LDA (VWN) predicts that Mo2Pd5Ir (space group Amm2) (+1.12% shear strain between [100] and [001]) has a calculated band gap of 0.00 eV.
HSE06 predicts that NbO (niobium(II) oxide) (space group Pm-3m) (+1% [111] uniaxial strain, lateral dimensions fixed) has a near-Fermi-level density of states (DOS, window half-width ≈ 0.2 eV) of 0.232 states/eV per atom, an energy difference ΔE with respect to the unstrained lattice of 1.655 meV/atom and a longitudinal stress in uniaxial tension (+) or compression (−) of 4.413 GPa.
r2SCAN gives Cu4SSeTe2 (space group P3m1) (+3% (10-10) biaxial strain) a cell length c of 13.85 Å, a ρ_calc of 5.912 g/cm^3, an avg. NN distance rNN of 2.382 Å, a distance from selenium to the closest atom in its first coordination shell of 2.333 Å, a longest center-to-vertex distance in the Se coordination polyhedron of 2.404 Å and an ε⊥ (normal to the (10-10) plane) of -4.460 %.
PBEsol predicts that SbSO3F (space group P21/m) (remark: doubtful) has an atomic volume of 17.0 Å3/atom.
r2SCAN predicts that Be3Hg2S4Se (space group R3m) has an atomic volume of 19.1 Å3/atom.
r2SCAN+D3(BJ) predicts that TiZrPSe2 (space group P2/m) has a formation energy from the elements of -1.42 eV per atom.
r2SCAN gives Fr6H2BrCl3 (space group Cm) (+3% (100) biaxial strain) an atomic volume of 44.2 Å3/atom.
HSE06 gives In2Ni3Ge (space group P6/mmm) (-2.4% (11-20) biaxial strain) an atomic volume of 15.7 Å3/atom.
r2SCAN predicts that HfZrPt2Ga4 (space group Amm2) (at 4 GPa) has a near-Fermi-level density of states (DOS, window half-width ≈ 0.2 eV) of 0.331 states/eV per atom.
r2SCAN+D3(BJ) gives SrCaBi4O8 (space group Cm) an atomic volume of 17.4 Å3/atom.
r2SCAN predicts that Ga3InSb2As2 (space group Amm2) has an atomic volume of 27.2 Å3/atom.
PBEsol gives HgCdSeTe (space group I2_12_12_1) a Voigt–Reuss–Hill shear modulus of 14.06 GPa, a Hill-averaged Young's modulus of 38.26 GPa, a Hill-averaged Poisson ratio of 0.361, a longitudinal acoustic velocity (polycrystalline average) of 3.063 km s⁻¹, an isotropic aggregate VS of 1.429 km s⁻¹ and a θD^el of 151.9 K.
PBEsol gives RuIrMoW (space group Pmmm) a near-Fermi-level density of states (DOS, window half-width ≈ 0.2 eV) of 0.765 states/eV per atom, a Fermi-surface average of vF of 6.148 10⁵ m/s, a Voigt–Reuss–Hill shear modulus of 168.0 GPa, a Hill-averaged Young's modulus of 431.8 GPa, a directionally averaged bare plasma frequency of 7.795 eV and a product of resistivity and electron mean free path, averaged over directions of 5.760 10⁻¹⁶ Ω m².
HSE06 gives ZrNbTi2N4 (space group Pmm2) (remark: doubtful: it includes the strain energy of another functional's geometry) a formation energy from the elements of -1.58 eV per atom.
PET-OMAD-S (machine-learned potential) predicts that Cd4MgSe5 (space group I-4m2) (remark: without LO-TO splitting) has a highest phonon wavenumber at q = 0 (without LO–TO splitting) of 291 cm⁻¹.
HSE06 predicts that ZnMg5O6 (space group P4/mmm) (+1% (001) biaxial strain) has a calculated band gap of 4.69 eV.
PBEsol gives Mg2CdO3 (space group P-3m1) (at 2 GPa) a lowest Γ-point phonon frequency excluding acoustic modes (imaginary reported as negative) of 128.5 cm⁻¹, an isotropic average of the lattice thermal conductivity tensor at 300 K of 10.16 W/(m·K), a κph(300 K) perpendicular to the c axis of 11.28 W/(m·K) and an isotropic average of the lattice thermal conductivity tensor at 300 K in the absence of isotopic disorder of 10.48 W/(m·K).
r2SCAN predicts that NiBa (space group P6_3/mmc) has a ρ_calc of 6.004 g/cm^3, an avg. NN distance rNN of 2.777 Å, a lattice parameter along the a axis of 5.161 Å, a cell length c of 4.700 Å and a mean Ni-site bond distance (CN = 2) of 2.350 Å.
PBEsol predicts that Rb2YBiS4 (space group P2/m) (at 4 GPa) (remark: without LO-TO splitting) has a highest phonon wavenumber at q = 0 (without LO–TO splitting) of 280 cm⁻¹.
HSE06 predicts that Ti2HfZn (space group I4/mmm) (remark: doubtful: it includes the strain energy of another functional's geometry) has a formation energy from the elements of 0.01 eV per atom.
r2SCAN+D3(BJ)-ATM predicts that K2TeO4 (potassium tellurate(VI)) (space group I-42m) (remark: without LO-TO splitting) has a highest phonon wavenumber at q = 0 (without LO–TO splitting) of 800 cm⁻¹.
PBEsol gives Sr3CaO4 (space group P-43m) an atomic volume of 20.2 Å3/atom.
vdW-DF3-opt1 predicts that Be2SnSiP4 (space group I-4) (+1% biaxial strain in the (001) plane) has an atomic volume of 18.4 Å3/atom.
r2SCAN predicts that Ca4SiGe (space group R-3m) (remark: doubtful) has a hole eff. mass (directional harmonic avg.) of 0.671 m₀.